First-principles data

1. Sr<sub>4</sub>TeSeH<sub>4</sub> (#10): SCAN (remark: doubtful: it includes the strain energy of another functional's geometry) energy of mixing from Sr2TeH2 and Sr2SeH2 in the I4/mmm structure 11.19 meV/atom